{"compound": "BrClFr", "space_group": "C2/m, #12", "system": "at a pressure of 3 GPa", "method": "DD-r2SCANH", "calculated lowest direct bandgap [eV]": 4.104}
{"compound": "AsB2In2P3", "space_group": "Pm, #6", "method": "GGA-PBEsol", "Hill shear modulus [GPa]": 47.91, "modulus of elasticity (Hill average) [GPa]": 122.2, "Voigt-Reuss-Hill Poisson ratio ν_VRH": 0.276, "hardness (Vickers, empirical estimate) [GPa]": 7.235, "longitudinal wave velocity of the polycrystalline aggregate [km s⁻¹]": 5.660, "polycrystalline shear wave velocity [km s⁻¹]": 3.150}
{"compound": "PbS2", "space_group": "R-3m", "system": "on the lattice of SnS2", "method": "rVV10", "remark": "without LO-TO splitting", "maximum zone-center phonon frequency (no LO-TO splitting) [cm⁻¹]": 272}
{"compound": "NbNi", "space_group": "P4/mmm, #123", "system": "constrained to the VNi lattice", "method": "MS2", "N(E) within ~0.2 eV of EF [states/eV per atom]": 0.588, "mean Fermi velocity ⟨vF⟩ [10⁵ m/s]": 5.728, "largest local spin magnetic moment μ_spin [μB]": 0.043}